Ti6N (C2/m), Hf_Ti defect, substituted fraction x = 1/24 | r2SCAN | lattice constant a: 5.127 Å | lattice constant b: 8.914 Å | lattice constant c: 4.768 Å | mean distance from the doped site to its nearest neighbour: 2.183 Å | change in volume per atom: 1.208 %
Ni2GaS3 (Cc), (010) slab, d_slab = 5.4 Å | PBEsol | density of states within about 0.2 eV of the Fermi level: 1.055 states/eV per atom
K3BP2 (C2/c), (110) surface, 18.5 Å film | HSE06 | ionization energy: 3.2 eV
CaLa5Au6 (Immm) | r2SCAN | lattice constant a: 5.317 Å | lattice constant b: 7.497 Å | lattice constant c: 15.89 Å | density: 10.05 g/cm³ | mean distance to the nearest neighbour: 3.213 Å | shortest distance between two atoms: 3.204 Å
InAl3As3Sb (P1) | HSE06 | calculated widest gap near the Fermi level: 1.500 eV | calculated gap between filled and empty levels: 1.500 eV
Ca2Pd2Bi (C2/c), (100) slab, d_slab = 14.6 Å | PBEsol | surface energy: 0.9 J/m²
HgGaSbTe (R3m), (11-20) slab, d_slab = 11.1 Å | r2SCAN | electron affinity: 4.1 eV
SrAu2SnS4 (I222), (010) surface, 15.2 Å film | HSE06 | calculated band gap: 2.1 eV